| compound | system | method | mean q_B(Nb) [e] | mean q_B(Hf) [e] | mean q_B(O) [e] | mean q_B(N) [e] |
|---|---|---|---|---|---|---|
| monoclinic (P21/c) HfO2 with Nb on 3.12% of the cation sites and N on 1.56% of the anion sites | stress-free, one quasi-random Hf31NbO63N cell | r2SCAN+rVV10 | 2.78 | 2.72 | -1.36 | -1.62 |